Computed values

SnPbMgS₃ in P3m1, no. 156, Al-on-Sn substitution, 1/4 substitution / TM (remark: doubtful: it includes the strain energy of another functional's geometry) / energy of substitution -0.03 eV
ordered Cd₀.₄Zn₀.₆S in C2, no. 5, In-on-Zn substitution (site 2 of 2), 1/9 substitution / BEEF-vdW (remark: doubtful: it includes the strain energy of another functional's geometry) / energy of substitution 1.47 eV
SnGe₅ in Cm, no. 8, In-on-Sn substitution, 1/6 substitution / BLYP (remark: doubtful: it includes the strain energy of another functional's geometry) / energy of substitution 0.17 eV
Pt₈YLa₃ in Cm, no. 8, Hf-on-La substitution (next to 4 La and 12 Pt), 1/9 substitution / DFT (r2SCAN) / energy of substitution 1.65 eV
Ag₇Pd₂ in P-62m, no. 189, In-on-Ag substitution (13-fold site), 1/21 substitution / hybrid DFT (HSE06) (remark: doubtful) / energy of substitution -0.88 eV
Cu₂CaO₃ in Pmmn, no. 59, Mg-on-Ca substitution, 1/8 substitution / SevenNet-0 (machine-learned potential) / energy of substitution 0.95 eV
Zr₃HfS₄Se₄ in P3, no. 143, P-on-S substitution (next to 1 Hf and 2 Zr), 1/12 substitution / MACE-MPA-0+D3(BJ) (machine-learned potential) / energy of substitution 2.24 eV
chalcopyrite ZnGeAs₂, Ni-on-Ge substitution, 1/8 substitution / SevenNet-l3i5 (machine-learned potential) / energy of substitution 0.75 eV
corundum (Al₂O₃), Cu-on-Al substitution, 1/16 substitution / LAK (remark: doubtful: it includes the strain energy of another functional's geometry) / energy of substitution 6.78 eV
HfRh6Si4 in P-6m2, Ru substituting for Rh (5-fold site), 1 in 18 / DFT (r2SCAN) / energy of substitution 0.58 eV
Co₃ZrB₂ in R-3m, no. 166, Y-on-Zr substitution (site 1 of 2), 1/6 substitution / OFR2 (remark: doubtful: it includes the strain energy of another functional's geometry) / energy of substitution 0.72 eV
Ag₅Sr in F-43m, no. 216, Y-on-Sr substitution, 1/4 substitution / r2SCAN-L (remark: doubtful: it includes the strain energy of another functional's geometry) / energy of substitution 0.10 eV
Al₂Co₂Ir₂MnHf in P-4m2, no. 115, Ga-on-Al substitution (8-fold site), 1/8 substitution / PET-OMat-S (machine-learned potential) / energy of substitution 0.73 eV
KCuS in Pnma, Cd substituting for Cu, 1 in 8 / MACE-MPA-0 (machine-learned potential) / energy of substitution 0.93 eV
Ga₄In₂As₃Sb₃ in P31m, no. 157, Si-on-As substitution, 1/9 substitution / DFT (PBEsol) / energy of substitution 1.08 eV
IrBaGe in P4/nmm, no. 129, As-on-Ge substitution, 1/16 substitution / DFT (PBEsol) / energy of substitution -0.37 eV
4Hb-TaSe2 in P63/mmc, S substituting for Se (site 2 of 2), 1 in 32 / r2SCAN+SOC (remark: doubtful: it includes the strain energy of another functional's geometry) / energy of substitution -0.57 eV
Zn₂Ag₂Sr₃P₄ in P-3m1, no. 164, Te-on-P substitution (3-fold site), 1/12 substitution / r2SCAN+D3(BJ) / energy of substitution 0.62 eV
GaTiHfC in P-3m1, no. 164, B-on-C substitution (next to 6 Ti), 1/8 substitution / PET-MAD-S 1.6 (machine-learned potential) / energy of substitution 1.41 eV
Cd3HgTe4 in I-42m, Se substituting for Te, 1 in 16 / DFT (r2SCAN) / energy of substitution -0.24 eV
Ca3SiO in Pm-3m, P substituting for Si, 1 in 7 / DFT (r2SCAN) / energy of substitution -0.82 eV
Nb₃NaO₈ in Pmmn, no. 59, Cl-on-O substitution (site 4 of 5), 1/32 substitution / hybrid DFT (HSE06) (remark: doubtful: it includes the strain energy of another functional's geometry) / energy of substitution 4.64 eV
TiBaO₃ in P2₁/m, no. 11, Cs-on-Ba substitution, 1/6 substitution / hybrid DFT (HSE06) / energy of substitution 5.18 eV
PdSr₃P₄ in Immm, no. 71, Ca-on-Sr substitution (8-fold site), 1/12 substitution / r2SCAN+SOC / energy of substitution 0.21 eV